Computed values

triclinic nickel titanium oxide (P1, #1) | r2SCAN+U shifted to the HSE06 gap | absorption threshold for vertical transitions at α = 1 μm⁻¹: 3.36 eV | calculated offset of the absorption onset above the band gap: 0.56 eV | absorption threshold for vertical transitions at α = 10 μm⁻¹: 4.37 eV | 589 nm absorption coefficient due to k-conserving transitions: 0.00 per μm | ideal solar conversion efficiency of a 0.5 micron thick PV cell without phonon-assisted absorption: 2.0 %
orthorhombic GaRhRuSc (Pmmm, #47) | r²SCAN | imaginary part of the dielectric constant due to interband transitions at 0.5 eV: 35 | imaginary part of the dielectric constant due to interband transitions at 0.75 eV: 31 | imaginary part of the dielectric constant due to interband transitions at 1 eV: 17 | imaginary part of the dielectric constant due to interband transitions at 1.25 eV: 16 | imaginary part of the dielectric constant due to interband transitions at 1.5 eV: 12 | imaginary part of the dielectric constant due to interband transitions at 2 eV: 17
monoclinic WMnLaKO6 (P21, #4) | r2SCAN+U | Bader partial charge averaged over K sites: 0.84 e | Bader partial charge averaged over La sites: 2.19 e | Bader partial charge averaged over Mn sites: 1.58 e | Bader partial charge averaged over W sites: 3.16 e | Bader partial charge averaged over O sites: -1.30 e
monoclinic gallium(III) chloride (C2/m, #12) | HSE | calculated band-gap energy: 5.6 eV
tetragonal Mo3W (P4/mmm, #123) | r²SCAN | imaginary part of the dielectric constant due to interband transitions at 3 eV: 25 | imaginary part of the dielectric constant due to interband transitions at 5 eV: 25
hexagonal CoMnAs (P-62m, #189) | r²SCAN | cell volume per atom: 13 Å³/atom
hexagonal AuCuV4C2 (P-6m2, #187) | r²SCAN | imaginary part of the dielectric constant due to interband transitions at 3 eV: 14 | imaginary part of the dielectric constant due to interband transitions at 5 eV: 10
monoclinic CrCaAs2O7 (P21/c, #14) | r2SCAN+U | E_above_hull: 113 meV atom⁻¹ | mass per unit volume: 3.97 g/cm^3